{"compound": "4H-SiC", "space_group": "P63mc", "system": "interstitial C, net spin 0 μB at charge +2 and 1 μB at charge +1", "method": "r²SCAN + one-dimensional multiphonon theory with HSE06 coupling", "remark": "such values missed their lab check badly, and real capture can be far faster", "σp (direct multiphonon, 300 K, q = +1) [cm²]": 3e-18}
{"compound": "monoclinic Ga₂O₃", "system": "Cᵢ, total magnetization (μB): 0 for q = +2, 1 for q = +1", "method": "HISS + one-dimensional multiphonon theory with HSE06 coupling", "remark": "one charge is never the lowest (negative U); from an extrapolated curve; other routes probably dominate; such values missed their lab check badly, and real capture can be far faster", "electron capture cross-section σn at 300 K via direct multiphonon emission, defect charge q = +2 before capture [cm²]": 4.6e-15}
{"compound": "monoclinic InGaZnO₄", "space_group": "P2/m", "system": "Ag_Ga, no cation disorder, net spin moment per supercell 1 μB in charge state -1 and 0 μB in charge state -2", "method": "HISS + one-dimensional multiphonon theory with HSE06 coupling", "remark": "depends on where the coupling is taken; such values missed their lab check badly, and real capture can be far faster", "electron capture cross-section σn at 300 K via direct multiphonon emission, defect charge q = -1 before capture [cm²]": 5.5e-17}
{"compound": "beta-Si₃N₄", "system": "P_N, nitrogen site having 3 silicon neighbours, mean distance 1.73 Å, excess of spin-up over spin-down worth 0 μB at charge +2 and 1 μB at charge +1", "method": "r²SCAN + one-dimensional multiphonon theory with HSE06 coupling", "remark": "one charge is never the lowest (negative U); other routes probably dominate; depends on where the coupling is taken; such values missed their lab check badly, and real capture can be far faster", "electron capture cross-section σn at 300 K via direct multiphonon emission, defect charge q = +2 before capture [cm²]": 2.1e-20}
{"compound": "alpha-Al₂O₃", "space_group": "R3̄c", "system": "P_O, total magnetization (μB): 0 for q = +1, 1 for q = 0", "method": "r²SCAN + one-dimensional multiphonon theory with HSE06 coupling", "remark": "a lower electronic state was found; from an extrapolated curve; other routes probably dominate; such values missed their lab check badly, and real capture can be far faster", "electron capture cross-section σn at 300 K via direct multiphonon emission, defect charge q = +1 before capture [cm²]": 3.6e-16}
{"compound": "wurtzite GaN", "space_group": "P63mc", "system": "interstitial N, net spin 1 μB at charge +2 and 2 μB at charge +1", "method": "DD-r²SCAN + one-dimensional multiphonon theory with HSE06 coupling", "remark": "from an extrapolated curve; other routes probably dominate; such values missed their lab check badly, and real capture can be far faster", "electron capture cross-section σn at 300 K via direct multiphonon emission, defect charge q = +2 before capture [cm²]": 1e-24}
{"compound": "monoclinic HfO₂", "system": "nearest-neighbor Nᵢ–Hᵢ pair, total spin moment of 1 μB in the +1 charge state and 0 μB in the 0 charge state, with a metastable structure in the 0 charge state", "method": "r²SCAN + one-dimensional multiphonon theory with HSE06 coupling", "remark": "one charge is never the lowest (negative U); the host also self-traps holes; from an extrapolated curve; near or past the s-wave limit, so it only shows fast capture; depends on where the coupling is taken; such values missed their lab check badly, and real capture can be far faster", "σp (direct multiphonon, 300 K, q = 0) [cm²]": 2.4e-14}
{"compound": "α-quartz SiO2", "space_group": "P3221", "system": "C on O's site next to interstitial H, net spin 0 μB at charge +1 and 1 μB at charge 0", "method": "r²SCAN + one-dimensional multiphonon theory with HSE06 coupling", "remark": "such values missed their lab check badly, and real capture can be far faster", "σp (direct multiphonon, 300 K, q = 0) [cm²]": 1.4e-16}
{"compound": "diamond-cubic Ge", "space_group": "Fd-3m", "system": "interstitial Zn, net spin 0 μB at charge +2 and 1 μB at charge +1", "method": "HSE06 + one-dimensional multiphonon theory", "remark": "other routes probably dominate; such values missed their lab check badly, and real capture can be far faster", "σp (direct multiphonon, 300 K, q = +1) [cm²]": 1e-20, "σp (direct multiphonon, 150 K, q = +1) [cm²]": 3.5e-21, "σp (direct multiphonon, 450 K, q = +1) [cm²]": 1.7e-20, "Cp (300 K, direct multiphonon capture, defect charge q = +1 before capture) [cm³/s]": 1.9e-13, "activation energy of the hole capture cross section near 300 K for charge state +1 [eV]": 0.04}
{"compound": "diamond cubic Si", "system": "nearest-neighbor V_Si–C_Si pair, total magnetization (μB): 1 for q = +1, 0 for q = 0", "method": "r²SCAN + one-dimensional multiphonon theory with HSE06 coupling", "remark": "the spin is unsure; may be a broken-symmetry spin state; the carrier changes its orbital on the way; from an extrapolated curve; other routes probably dominate; such values missed their lab check badly, and real capture can be far faster", "electron capture cross-section σn at 300 K via direct multiphonon emission, defect charge q = +1 before capture [cm²]": 1.8e-23}
{"compound": "hexagonal La₂O₃", "space_group": "P3̄m1", "system": "V_O, O site, CN = 4 (La), d_avg = 2.39 Å, M = 1 μB (q = -1), 2 μB (q = -2), metastable at q = -1", "method": "HSE06 + one-dimensional multiphonon theory", "remark": "one charge is never the lowest (negative U); the spin is unsure; such values missed their lab check badly, and real capture can be far faster", "electron capture cross-section σn at 300 K via direct multiphonon emission, defect charge q = -1 before capture [cm²]": 6.4e-16, "electron capture cross-section σn at 150 K via direct multiphonon emission, defect charge q = -1 before capture [cm²]": 2.4e-16, "electron capture cross-section σn at 450 K via direct multiphonon emission, defect charge q = -1 before capture [cm²]": 9.8e-16, "direct multiphonon rate coefficient for electron capture at T = 300 K into the defect with initial charge q = -1 [cm³/s]": 7.4e-09, "Ea of the electron capture cross section around 300 K, defect initially in charge state -1 [eV]": 0.03}
{"compound": "B4 ZnO", "system": "Mn_Zn, total magnetization (μB): 3 for q = +2, 4 for q = +1", "method": "DD-r²SCAN + one-dimensional multiphonon theory with HSE06 coupling", "remark": "the carrier changes its orbital on the way; such values missed their lab check badly, and real capture can be far faster", "σp (direct multiphonon, 300 K, q = +1) [cm²]": 5.5e-19}
{"compound": "monoclinic ZrO₂", "system": "Os_Zr, total magnetization (μB): 2 for q = +2, 3 for q = +1", "method": "r²SCAN + one-dimensional multiphonon theory with HSE06 coupling", "remark": "a lower electronic state was found; the carrier changes its orbital on the way; from an extrapolated curve; other routes probably dominate; depends on where the coupling is taken; such values missed their lab check badly, and real capture can be far faster", "electron capture cross-section σn at 300 K via direct multiphonon emission, defect charge q = +2 before capture [cm²]": 5.4e-20}
{"compound": "zincblende Si₀.₅Ge₀.₅", "system": "Cd_Si, ordered alloy, total magnetic moment 1 μB for q = -1 and 0 μB for q = -2", "method": "DD-r²SCAN + one-dimensional multiphonon theory with HSE06 coupling", "remark": "from an extrapolated curve; other routes probably dominate; such values missed their lab check badly, and real capture can be far faster", "electron capture cross-section σn at 300 K via direct multiphonon emission, defect charge q = -1 before capture [cm²]": 5.9e-21}
{"compound": "wurtzite AlN", "space_group": "P6₃mc", "system": "Ge_N, total magnetization (μB): 1 for q = +4, 2 for q = +3", "method": "DD-r²SCAN + one-dimensional multiphonon theory with HSE06 coupling", "remark": "one charge is never the lowest (negative U); an unsure charge correction; from an extrapolated curve; the repulsion is overstated; depends on where the coupling is taken; such values missed their lab check badly, and real capture can be far faster", "σp (direct multiphonon, 300 K, q = +3) [cm²]": 3.1e-22}
{"compound": "zircon-type HfSiO₄", "system": "V_Si, total magnetization (μB): 2 for q = 0, 1 for q = -1", "method": "DD-r²SCAN + one-dimensional multiphonon theory with HSE06 coupling", "remark": "the same atoms are lower as another defect; from an extrapolated curve; other routes probably dominate; such values missed their lab check badly, and real capture can be far faster", "σp (direct multiphonon, 300 K, q = -1) [cm²]": 9e-20}